Computed values

According to DFT (r2SCAN), Y7NbSi8O28 (P1) has a density of 4.11 g/cm³, an energy above competing phases of 32 meV/atom and a cohesive energy of 6.85 eV/atom.

According to DFT-PBEsol, Zr5HfN5 (C2/m, monoclinic) has a volume of 13 Å³/atom.

At the the study of a defect in HSE06 (with r2SCAN+rVV10's lattice and size correction) level, interstitial H in ZrNBr (Pmmn) shows a defect's acceptor level by HSE06, above the valence-band top of 2.60 eV, a defect's deepest level by HSE06, from the nearer band edge of 0.25 eV, an interstitial hydrogen's donor level below the conduction-band bottom, by HSE06 of 0.25 eV and a formation energy of interstitial H⁺ at the valence-band top, from H2 gas, by HSE06 of -0.78 eV.

According to DFT (r2SCAN), Pt3Co (Pm-3m, cubic) has a surface energy of the lowest termination of the easiest face of 1.46 J/m² and a work function of the lowest termination of the easiest face of 5.61 eV.

According to DFT (r2SCAN), Hf5SrBa4O15 (R-3m, rhombohedral) has an energy of formation of -3.6 eV/atom.

At the DFT (r2SCAN) level, V(Zn)^0 in Zn2CaAs2 (P-3m1, trigonal) (Zn-rich) shows a defect formation energy of 1.4 eV.

According to r2SCAN+rVV10, the (201) surface of K2TaNiSe4 (C2/c) (remark: perhaps lowered by a distortion) has a surface energy of 0.3 J/m2.

At the the study of doping limits (r2SCAN+rVV10, against HSE06's band edges) level, CuBiTe2 (Pnma, orthorhombic) shows a n-type doping limit below the conduction-band bottom of 0.25 eV and a p-type doping limit above the valence-band top of -0.19 eV.

According to band alignment in G0W0 (on r2SCAN's bands), the (10-11) surface of BaCd2Cl6 (P-31m) has an ionisation energy by G0W0 at the most stable face of 9.49 eV and an electron affinity by G0W0 at the most stable face of 2.92 eV.

At the DFT (r2SCAN) level, InCo4Ge6 (I-42m, tetragonal) shows a density of 7.97 g/cm³, an energy above competing phases of 56 meV/atom, a cohesive energy of 4.07 eV/atom and a states at Fermi level of 0.46 per eV per atom.

At the DFT (r2SCAN) level, TaTiN (P3m1, trigonal) shows a density of 10.52 g/cm³, an energy above competing phases of 42 meV/atom, a cohesive energy of 7.08 eV/atom and a states at Fermi level of 0.26 per eV per atom.

According to DFT (r2SCAN), Sn8AgPd16Hf7 (Fm-3m, cubic) has a net moment of 0.0 μB/atom.

According to r2SCAN+rVV10, Ca5Sb2Te2 (C2/m, monoclinic) has a volume of 36 Å³/atom.

According to DFT (r2SCAN), a WTa3(015) slab (Immm, orthorhombic) has a surface energy of 3.0 J/m2.

At the DFT-PBEsol level, MoSi (P4/nmm) shows a volume of 14 Å³/atom.

At the DFT (r2SCAN) level, AgRhBaH6 (F-43m, cubic) shows a volume of 12 Å³/atom.

According to DFT (r2SCAN), δ′-strontium metasilicate has an electronic permittivity by r2SCAN of 2.83.

According to r2SCAN+rVV10, Sr2Sc2B4O11 (P-1, triclinic) has a bulk modulus of 117 GPa.

According to r2SCAN+U, Mn5MgO8 (I-4m2, tetragonal) has a density of 4.55 g/cm³ and an energy above competing phases of 2 meV/atom.

According to DFT (r2SCAN), TaTi5C3 (P-3m1, trigonal) has a volume of 13 Å³/atom.

According to DFT (r2SCAN), the (110) surface of Cu8In7VSe8S8 (C2) has a surface energy of 0.5 J/m2.

At the DFT (r2SCAN) level, Al3PdEr2 (P63/mmc, hexagonal) shows a spin polarisation of the current, negative for the minority spin of 0.00 %, a lowest plasma frequency of any direction of 3.33 eV, a highest plasma frequency of any direction of 4.03 eV, a resistivity times mean free path of 15.8 10⁻¹⁶ Ω m², a resistivity times mean free path, along the best axis of 12.5 10⁻¹⁶ Ω m² and a resistivity times mean free path, along the worst axis of 18.1 10⁻¹⁶ Ω m².

According to r2SCAN+rVV10, AgAl3As2Se2 (P-4m2) has a net moment of 0.0 μB/atom.

According to r2SCAN+rVV10, ZnCu2GeTe2S2 (C2, monoclinic) has a computed band gap of 0.4 eV.